DFT results

When SiO2 (P21/c) (-2.4% biaxial strain in the (001) plane, other dimensions held) is calculated with Vashishta (force field), the mean in-plane normal stress in the tension-positive convention is -1.495 GPa. When barium fluosilicate (Fm3̄m, no. 225) (+4.5% (001) biaxial strain) is calculated with r2SCAN meta-GGA, the mean in-plane normal stress in the tension-positive convention is 3.909 GPa.